DFT results

Compound; Symmetry; Method; Remark; Result
MnSrF4; Cmcm; r2SCAN+U; -; average on-site plus induced spin moment μs per Mn 5 Bohr magnetons
Ca4GdO(BO3)3; Cm; DFT-r2SCAN; -; average on-site plus induced spin moment μs per Gd 7 Bohr magnetons
FeRb2IF6; I4/mmm; r2SCAN+U; -; average on-site plus induced spin moment μs per Fe 5 Bohr magnetons
EuZr(BO3)2; R-3; r2SCAN+U; -; average on-site plus induced spin moment μs per Eu 7 Bohr magnetons
C12H32Br2CuO10; P-1; r2SCAN+rVV10; -; average on-site plus induced spin moment μs per Cu 1 Bohr magnetons
Ra2MgRuO6; Fm-3m; DFT-r2SCAN; With all its spins parallel, the crystal lies 17 meV per spin above this order in r2SCAN, which is far more than in the model. So its spins don't follow the model, and none of these values can be relied on; average on-site plus induced spin moment μs per Ru 1.89 Bohr magnetons
MoYSr2O6; C2/m; r2SCAN+U; -; average on-site plus induced spin moment μs per Mo 1 Bohr magnetons
TcRb2Br6; Fm-3m; r2SCAN+rVV10; -; average on-site plus induced spin moment μs per Tc 3 Bohr magnetons
VIn2LiCl5; Cmc2_1; r2SCAN+U+rVV10; -; average on-site plus induced spin moment μs per V 3 Bohr magnetons
VLiNa2Cl6; R3; r2SCAN+U; -; average on-site plus induced spin moment μs per V 2 Bohr magnetons
Al8Mn4Tb; I4/mmm; DFT-r2SCAN; With all its spins parallel, the crystal lies 21 meV per spin above this order in r2SCAN, which is far less than in the model. So its spins don't follow the model, and none of these values can be relied on; average on-site plus induced spin moment μs per Mn 2.55 Bohr magnetons
VTl3Na3Br8; R-3m; r2SCAN+U+rVV10; -; average on-site plus induced spin moment μs per V 3 Bohr magnetons